| crystal | space group | case | measured | method | result |
|---|---|---|---|---|---|
| Sn6S5 | C2/m | - | - | PBEsol | D_calc 5.599 g/cm^3; mean distance to the closest neighbouring atom 2.698 Å; a-axis lattice constant 6.875 Å; lattice constant b 12.39 Å; unit-cell parameter c 6.567 Å; β angle of the conventional unit cell 112.3 deg |
| SiO2 | P212121 | ε_biax = +1% in the (001) plane | SiO2 (amorphous): electron mass = 0.5 m_e (film, tunnelling effective mass, thermally grown thin oxide, Fowler-Nordheim tunnelling) | r²SCAN | average electron effective mass 0.55 mₑ |